DFT results

BaPd₃Sn₂ intermetallic [P6mm, #183], (112̄1) surface, terminated by Pd over Ba by r2SCAN → work function Φ 3.28 eV
Sr₂PtGa₃ intermetallic [P6̄m2, #187], (0001) surface, terminated by Sr over PtGa by r2SCAN → work function Φ 2.74 eV